the aqueous cleavage of the Si-O bond of Si(OH)3-OZr(OH)3 (a cluster model of a silicate of Zr) by OH⁻, 3 further explicit waters, etchant at 1 mol/L, associative path
functional: B3LYP-D4/C-PCM
remark: this method missed its lab check; the metal has fewer neighbors than in many solids, so may react far more easily than its film; the metal may hold too few waters; forms with a further bridge, which can be much lower, were left out
Gibbs free energy at 25 °C of the upper point relative to the lower point (points taken from the ωB97M-V barrier): 95.7 kJ mol⁻¹

an O vacancy near the interface of amorphous HfO2 on amorphous InGa3Zn2O8, 0.1 Å into the amorphous HfO2 from interface 2, total charge +2, reaction: H in the O vacancy + H on a nearby anion → the vacancy + H2
functional: HISS
remark: one path at one site in one model; an end point may not be fully relaxed; the reactants have a lower arrangement; not checked against measurements
Ea (forward): 0.47 eV